Simulation summary

We ran rev-vdW-DF2 on the reaction CC(O)O* → CO2* + C* on Ru(0001) (remark: this method missed its lab check) and found that its activation barrier from the adsorbed reactant is 0.46 eV.

We ran ωB97X-D3(BJ) (ωB97X-V for some structures) on the product-side complex on the gas-phase ligand-exchange pathway from WOF4 + AlCl3 to WOClF3 + AlCl2F (calculated as a singlet) and found that its entropy at 298 K and 1 bar relative to the separated reactants is -169.6 J/(mol K).